gaseous SbOF2⁺, triplet, cation of: difluorooxoantimony by B2GP-PLYP-D3(BJ)//ωB97X-D3(BJ) (remark: a ground state's spin is unsure) -> electronic energy of the singlet relative to the triplet -0.13 eV
gaseous Mo(CO)2, name: dicarbonylmolybdenum by r²SCAN-D4//ωB97X-D3(BJ) (remark: the singlet is spin-contaminated, so the true gap may differ much; a ground state's spin is unsure) -> electronic energy of the singlet relative to the triplet 0.10 eV